Simulation summary

Compound, Space group, System, Functional, Remark, Result
bare Cu(111), -, "C atom (bonded to 3 H and Al, and to Cu of the surface) of intact adsorbed AlMe3, coverage 1.14 per nm²", r2SCAN on r2SCAN+rVV10 geometries, -, "ground-state Bader charge of C -0.65 e; Q_Bader of C (final state, incl. core-hole charge) -1.32 e; increase in the adsorbate's Bader electron population with the core hole (an overestimate of the charge transfer) 0.56"
clean c-TaN(100) with a distorted structure, -, "surface Ta atom (bonded to 5 N, and to F of the adsorbate; 0.5 Å below the adsorbate-free surface's top heavy atom; one of 4 alike) beside reacted SF6 (split into F2S (on Ta) and 4 × F (on Ta)), coverage 0.65 per nm²", r2SCAN ΔSCF on r2SCAN+rVV10 geometries, "its lab check passed, but had no case like this; the thin slab distorts; the surface is metastable, as it has a lower form; the slab is probably too thin, so it may be 0.4 eV off; other products may be lower", Ta 4f7/2 CLS relative to the substrate component 0.32 eV; Ta 4f7/2 initial-state shift vs. the substrate line 0.12 eV; core-hole screening contribution to the Ta 4f7/2 BE shift relative to the substrate signal 0.20 eV
otherwise bare Al0.5Ga0.5As(110), -, "reaction CH3* + H* → CH4(g) (recombinative desorption) at two bonded surface atoms (Ga-CH3 and As-H), 1.36 nm² cell", rev-vdW-DF2//r2SCAN+rVV10, r2SCAN+rVV10 missed its lab check on barriers; a higher saddle may lie on the way; one random arrangement of the alloy, "activation energy barrier (Ea) 1.44 eV; Eb,rev referenced to the adsorbed products 1.88 eV"
cubic Rh, #225, "interstitial-interstitial N–O complex, 108-site supercell, 2.30 Å apart, sharing 1 host neighbour, N beside 4 Rh, O beside 4 Rh", RPBE on rescaled r2SCAN geometries, not checked against measurements, pair binding energy (positive when binding is favorable) -0.949 eV